Computed values

NaYAt4 (space group P2/m, #10) by r²SCAN+rVV10 → volume 41.8 Å³/atom
SrNi4B (space group P6/mmm) by r2SCAN → volume-normalized absorption cross section of a small nanosphere in water (400–700 nm) 18 μm²/μm³, volume-normalized absorption cross section of a small nanosphere in water (700–1350 nm) 5.3 μm²/μm³
TlZnGaBr4 (space group P21/m, #11) by r²SCAN+rVV10 → Tl 6s PDOS per atom integrated over occupied states 2.0, occupied Tl 6s band centre relative to the VBM -3.71 eV, Tl 6p PDOS per atom integrated over occupied states 0.8, Zn 3d PDOS per atom integrated over occupied states 10, occupied Zn 3d band centre relative to the VBM -6.08 eV, Ga 4s PDOS per atom integrated over occupied states 2.0
V2O3(OH) (space group Pm, #6) by r²SCAN+U → depth of the other spin channel's band edge below the valence band maximum 2.00 eV, opposite-spin CBM relative to the overall CBM 1.19 eV